r2SCAN+rVV10 run on HfO2:Sc (Pca2₁, 12.5% cation-site substitution, 3.12% of O sites vacant for charge balance), fully relaxed, one Hf28Sc4O62 SQS, lowest unconstrained polarization switching pathway found for 32 f.u. finished: cell volume per cation at the saddle point = 32.75 Å^3, theoretical bandgap (at the transition state) = 4.79 eV
r2SCAN run on ZnTe (F-43m), slip by 1/6[11-2] on (111), glide set, n = 2×10²⁰ cm⁻³ (remark: not checked against measurements) finished: γ_usf with in-plane atomic positions held fixed and relaxation along the plane normal = 614 mJ/m², normalised shear displacement at the peak of the γ-line, out-of-plane relaxation only = 0.5, peak restoring shear stress from the GSFE curve, normal-only relaxation = 8.35 GPa, generalized stacking fault energy (GSFE) at the end of the slip path, relaxed only normal to the fault plane = 23.5 mJ/m²